Simulation summary

With DD-PBE0 on HSE06 geometries, we obtain for a P–P defect pair (P_Si–P_Si) in α-quartz SiO2 (charge +1, spin 1/2, about C1 symmetry, nucleus: O with 1 P at 1.57 Å and 1 Si at 1.65 Å, 1.57 Å from the atom with the most spin) (remark: this charge is never the stable one) an a_iso(¹⁷O) of -28.9 MHz, an anisotropic ¹⁷O hyperfine coupling constant b (A∥ = a + 2b) of -7.28 MHz, a ¹⁷O nuclear quadrupole coupling e²Qq/h of -7.82 MHz and a Voronoi spin population of the atom of 0.039 electrons.